DFT results

Within DFT (LDA), a (10-10)-oriented surface of HgBi2 (P-3m1, No. 164) (thickness t = 7.8 Å) (remark: doubtful) is found to have an electronic density of states near the Fermi level (within about 0.2 eV) of 0.489 states/eV per atom.